DFT results

silicon carbide (SiC) (P63mc, no. 186), Zr on Si's site at the triple Shockley stacking fault (5,3) on (0001), 4H polytype, Zhdanov symbol read towards the Si-terminated face, charge state q = 0 by HSE06 on r2SCAN geometries (VASP) (remark: not checked against measurements) → segregation energy at the site closest to the fault plane (relative to the bulk cubic site, negative if bound) 0.215 eV, minimum segregation energy over sites near the fault (with respect to the cubic site in the bulk, negative for attraction) 0.014 eV
ruthenium (Ru) (Fm-3m, no. 225), Al on Ru's site at the coherent twin boundary on (111) by RPBE on r2SCAN geometries (remark: not checked against measurements; the reference site may not be converged) → segregation energy at the site closest to the fault plane (negative = bound) 0.082 eV, minimum segregation energy among sites near the fault, negative if attractive -0.063 eV